DFT results

r²SCAN gives WMn₂B₄ in Immm, No. 71 a density ρ of 9.36 g/cm³, an energy relative to competing phases of 38 meV per atom, a cohesive energy per atom of 5.97 eV atom⁻¹ and a density of states at the Fermi level of 0.30 per eV per atom.

r2SCAN+rVV10 gives CsRu(CN)₃ in R3m, No. 160 an average volume per atom of 17.5 Å³ per atom.